First-principles data

Zr3HfN [Pm-3m] was studied in PBEsol, where its mean density of states in a window of roughly ±0.4 eV centred on EF equals 0.822 states/eV per atom, its polycrystalline shear modulus in the Voigt-Reuss-Hill approximation equals 80.10 GPa, its E_VRH equals 203.5 GPa, its C11 equals 236.2 GPa, its C12 equals 103.3 GPa and its C44 equals 90.77 GPa. SnInNi6 [P-6m2] was studied in LDA, where its mean density of states in a window of roughly ±0.4 eV centred on EF equals 1.101 states/eV per atom. Neutral N in an interstitial position in Y6PSe3S2 [C2/m] (36-atom host supercell) was studied in OFR2, where its mean density of states in a window of roughly ±0.4 eV centred on EF equals 0.334 states/eV per atom. Within optPBE-vdW, an In atom occupying a Ta lattice site in CuAl2-type NiTa2 (site fraction 1/16) is found to have a mean density of states in a window of roughly ±0.4 eV centred on EF of 0.917 states/eV per atom.